{"compound": "C14H14Cl2CuN2O2", "space_group": "P-1", "method": "r2SCAN+rVV10", "magnetic polarization J [T]": 0.033}
{"compound": "CoO14S2Te2Y2", "space_group": "P-1, #2", "method": "r2SCAN+U", "magnetic polarization J [T]": 0.12}
{"compound": "BrCl7Pu3", "space_group": "P3m1, #156", "method": "r2SCAN+rVV10", "magnetic polarization J [T]": 0.51, "spin polarization at the Fermi level [%]": 100}
{"compound": "CoMgO6Sr3", "space_group": "C2/c, #15", "method": "r2SCAN+U", "magnetic polarization J [T]": 0.083}
{"compound": "C26H26Cl4P2W", "space_group": "P-1", "method": "r2SCAN+rVV10", "magnetic polarization J [T]": 0.036}
{"compound": "Sc2Se", "space_group": "Pnma, #62", "method": "DFT-r2SCAN", "magnetic polarization J [T]": 0.049, "spin polarization at the Fermi level [%]": 13}
{"compound": "L10 CoNi", "method": "DFT-r2SCAN", "magnetic polarization J [T]": 1.41, "spin polarization at the Fermi level [%]": -57, "lab value": "Co0.5Ni0.5 (alloy, fcc, Fm-3m): saturation moment per atom = 1.173 μB (298 K)"}
{"compound": "Ga2La5Zn", "space_group": "I4/mcm, #140", "method": "DFT-r2SCAN", "magnetic polarization J [T]": 0.053, "spin polarization at the Fermi level [%]": 5}
{"compound": "FeRuTaTi", "space_group": "P4mm, #99", "method": "DFT-r2SCAN", "magnetic polarization J [T]": 0.18, "spin polarization at the Fermi level [%]": 50}
{"compound": "KAg3VTe4", "space_group": "R3m", "method": "r2SCAN+rVV10", "magnetic polarization J [T]": 0.042, "spin polarization at the Fermi level [%]": 100}
{"compound": "NiPt", "space_group": "P-1", "method": "DFT-r2SCAN", "magnetic polarization J [T]": 0.55, "spin polarization at the Fermi level [%]": -58, "lab value": "NiPt (disordered, Fm-3m): saturation moment per atom = 0.25 μB (disordered, vibrating sample magnetometer)"}
{"compound": "MnVP2O7", "space_group": "C2", "method": "r2SCAN+U", "magnetic polarization J [T]": 0.19}
{"compound": "CaLa2O6Rh", "space_group": "P2_1/c, #14", "method": "DFT-r2SCAN", "magnetic polarization J [T]": 0.085}
{"compound": "Nb2Ni3Si", "space_group": "R-3m, #166", "method": "DFT-r2SCAN", "magnetic polarization J [T]": 0.42, "spin polarization at the Fermi level [%]": 7}
{"compound": "MnNiRh14", "space_group": "P4/mmm, #123", "method": "DFT-r2SCAN", "magnetic polarization J [T]": 0.035, "spin polarization at the Fermi level [%]": -3}
{"compound": "BiCaCrO5", "space_group": "P2_1/c, #14", "method": "r2SCAN+U", "magnetic polarization J [T]": 0.092}